Computed values

orthorhombic BaI2 (Pnma) by hybrid DFT (HSE06) -> calculated lowest direct bandgap 4.19 eV, calculated E_gap with SO coupling 3.84 eV, calculated direct band gap with SOC 3.84 eV
CrF3 (R-3c) by GW (G₀W₀@r²SCAN) -> calculated lowest direct bandgap 5.92 eV, calculated E_gap with SO coupling 5.89 eV, Z_VBM 0.74, quasiparticle residue at the bottom of the conduction band 0.74
CuF6HK (P1, #1) by hybrid DFT (HSE06) -> calculated lowest direct bandgap 2.84 eV
Cl6CsCuI (P1, #1) by hybrid DFT (HSE06) -> calculated lowest direct bandgap 2.78 eV, calculated E_gap with SO coupling 2.60 eV
AgPH2S4 (P1) by DFT (r2SCAN) -> calculated lowest direct bandgap 2.77 eV
F2HgINa (P21/m, #11) by hybrid DFT (HSE06) -> calculated lowest direct bandgap 2.80 eV, calculated E_gap with SO coupling 2.51 eV, calculated direct band gap with SOC 2.51 eV
HfIn2O5 (Pnma, #62) by hybrid DFT (HSE06) -> calculated lowest direct bandgap 3.17 eV, calculated E_gap with SO coupling 3.12 eV, calculated direct band gap with SOC 3.16 eV
AtCd2KO6 (R3, #146) by hybrid DFT (HSE06) -> calculated lowest direct bandgap 1.81 eV, calculated E_gap with SO coupling 1.79 eV, calculated direct band gap with SOC 1.84 eV
BaAu2SiSe4 (I222) by hybrid DFT (HSE06) -> calculated lowest direct bandgap 1.55 eV, calculated E_gap with SO coupling 1.32 eV, calculated direct band gap with SOC 1.51 eV
Cl5CsEu2 (I4/mcm, #140) by hybrid DFT (HSE06) -> calculated lowest direct bandgap 3.27 eV
Ac2O6Ru (P21/c, #14) by hybrid DFT (HSE06) -> calculated lowest direct bandgap 1.18 eV
C4H6N2O6 (P-1, #2) by r²SCAN+rVV10 -> calculated lowest direct bandgap 3.53 eV